Calculated properties

crystal	symmetry	case	functional	remark	result
Al₄PSb₃	P-43m, No. 215	-	r2SCAN+D4	doubtful: it includes the strain energy of another functional's geometry	excess enthalpy over a mechanical mixture of F-43m AlP and F-43m AlSb 51.84 meV per atom
Ca-Rh-Pd compound Ca₅RhPd₄	P4/mmm, No. 123	(110)-oriented surface, 5.0 Å film	r²SCAN	-	density of states within about 0.2 eV of the Fermi energy 0.431 states/eV per atom
Rh3NiGa2	P-3m1	(11-20) surface, 4.2 Å film	r2SCAN+rVV10	doubtful: it includes the strain energy of another functional's geometry	surface formation energy 2.19 J/m^2
Ti5Se4	I4/m	In substituting for Ti (12-fold site), 1 in 15	r²SCAN	-	ΔE_sub 2.02 eV
Ti-In-Al compound Ti₃InAl₂	P4/mmm, No. 123	-	r²SCAN	-	mean atomic volume 17.0 Å3/atom
CHfNZr	P3m1, No. 156	-	PET-OMat-S (machine-learned potential)	without LO-TO splitting	top zone-centre optical mode 677 1/cm
Pb₇S₂Te₅	P-1, No. 2	Ga dopant on a Pb site (next to 3 S and 3 Te), 1 in 14	r²SCAN	doubtful: the cells may differ in a second way, such as a distortion that only some of them made, so their differences needn't come from the stated change	unit-cell parameter a 4.510 Å; b lattice parameter 10.10 Å; c-axis lattice parameter 10.97 Å; relative change in volume per atom 0.187 %
AuBi2Sb	R-3m	(10-10) surface, 7.4 Å film	HSE06	doubtful: it includes the strain energy of another functional's geometry	surface formation energy 0.30 J/m^2
Zr3GaC2	P63/mmc	neutral Zr-on-Ga antisite, 36-atom cell, from the pure elements	PBEsol	-	E_f 1.59 eV
Ti-Pd-In compound TiPdIn	P-62m, No. 189	-	r²SCAN	-	elastic modulus C33 141.4 GPa; elastic modulus C44 55.00 GPa; ν_H 0.340; polycrystalline longitudinal sound velocity 4.780 km s⁻¹; isotropic aggregate V_S 2.357 km s⁻¹; elastic Debye temperature θ_D 304.4 K
As₂Ga₂InSb	I-4m2, No. 119	-	PBEsol	-	lowest Γ-point phonon frequency excluding acoustic modes (imaginary reported as negative) 53.03 1/cm
ZnIn2VO6	P1	N substituting for O (site 3 of 6), 1 in 18	r²SCAN	doubtful	computed maximum bandgap in the neighbourhood of the Fermi energy 1.277 eV